We ran DFT (r2SCAN) on a Pt_{Y} center in trigonal YOF (remark: this charge state isn't settled) and found that its Bader charge of the Pt atom in charge state +1 is 1.56 e. When Pt on Ga's site in Ga7AlAs8 (F-43m) (an ordered alloy, on the 4a site with 4 As neighbours at a mean 2.46 Å) is calculated with DFT (r2SCAN), the Bader charge of the Pt atom in charge state 0 is -0.38 e, the Bader charge of the Pt atom in charge state -1 is -0.40 e and the Bader charge of the Pt atom in charge state -2 is -0.49 e.